MoPtNi2 in I-4m2
functional: EAM (force field)
lowest zone-center optical phonon frequency (negative if imaginary): 132.7 1/cm

C15 TiCo2, point defect Pb_Ti, 1-in-8 replacement
functional: LDA+SOC
DOS within ~0.4 eV of E_F: 1.434 states/eV per atom

ordered ScTe0.5S0.5 (11-20) surface in P63/mmc, d_slab = 3.8 Å
functional: r2SCAN+SOC
remark: doubtful: it includes the strain energy of another functional's geometry
surface energy per unit area: 0.7 J/m^2

BaMgZn2Ga2 in P-3m1, (11-20) surface, 6.6 Å film
functional: GGA-PBEsol
surface energy per unit area: 0.8 J/m^2

HfFe2Al in P4/mmm, Zr substituting for Hf, 12.5% Zr
functional: r²SCAN
remark: doubtful: the cells may be in different spin or electronic states, so their differences needn't come from the stated change
cell parameter a: 4.230 Å
unit-cell parameter c: 3.054 Å
average nearest-neighbor distance at the 8-coordinate dopant site: 2.597 Å
volume change per atom: 1.805 %

CaBiO2I (110) surface in Cmcm, d_slab = 15.7 Å
functional: HSE
valence band maximum below the vacuum level: 6.0 eV

WAlN2 in P3m1
functional: optB88-vdW
remark: doubtful: it includes the strain energy of another functional's geometry
ΔH_f: -1.0 eV atom⁻¹

ordered PbS0.8Se0.2 in I4/m
functional: PET-MAD-S 1.6 (machine-learned potential)
ΔH_f: -0.7 eV atom⁻¹